We ran LDA on CrMn2GaN in P4/mmm (-2% biaxial strain in the (001) plane) and found that its total magnetic moment per atom is 0.36 μB/atom.